Compound	Symmetry	Case	Theory	Remark	Computed widest gap near the Fermi level [eV]	Computed gap between filled and empty levels [eV]	experimental value
Ge<sub>2</sub>Bi<sub>3</sub>SbTe<sub>8</sub>	P1	-	rVV10	-	0.440	0.440	-
Ba<sub>2</sub>CrNbO<sub>6</sub>	Fm-3m	-	r²SCAN+rVV10	not the ground state	1.732	1.732	-
bixbyite Y<sub>2</sub>O<sub>3</sub>	-	-	MS-PBEl	-	4.637	4.637	band gap 5.6 eV (cubic)
MgZn<sub>5</sub>S<sub>5</sub>Se	Pm	Vac<sub>S</sub> (q = 0) (site 2 of 5), supercell of 24 atoms	hybrid DFT (HSE06)	-	2.145	2.145	-